DFT results

Formula  Symmetry  System  Method  Remark  Top optical phonon [cm-1]
ZrAgCd2  P4/mmm  -  PBEsol  without LO-TO splitting  182
MgZnCdHgSe4  I-4  -  Hartree-Fock  without LO-TO splitting  262
fluorite-type cobalt disilicide  -  strained +2.25% in shear between [110] and [001]  GFN1-xTB (tight binding)  without LO-TO splitting  340
PbBrI  R-3m  +2% (0001) biaxial strain, out-of-plane dimension fixed  HSE06+D3  without LO-TO splitting  125